Crystal & System & Method & Result \\
\hline
product complex (PC) for Ta(CH3O)4(OH) + H2O → Ta(CH3O)3(OH)2 + CH3OH (protolysis, gas phase) & singlet & ωB97X-D3(BJ) & r(Ta–O) of the scissile bond 2.35 Å; Mayer bond order of the Ta–O bond broken in the reaction 0.33; r(H–O) of the scissile bond 2.03 Å; Mayer bond order of the H–O bond broken in the reaction 0.04; Ta-O internuclear distance for the bond formed in going from reactants to products 2.01 Å; bond order (Mayer) of the Ta–O bond formed on going from reactants to products 0.92 \\
product complex (PC) for TaH2(CH3O)3 + H2 → TaH3(CH3O)2 + CH3OH (protolysis, gas phase) & singlet & ωB97X-D3(BJ) & r(Ta–O) of the scissile bond 2.36 Å; Mayer bond order of the Ta–O bond broken in the reaction 0.28; interatomic distance for the H–H bond that undergoes cleavage 2.12 Å; Mayer bond order of the H-H bond cleaved in the reaction 0.00; Ta-H internuclear distance for the bond formed in going from reactants to products 1.80 Å; bond order (Mayer) of the Ta–H bond formed on going from reactants to products 0.97 \\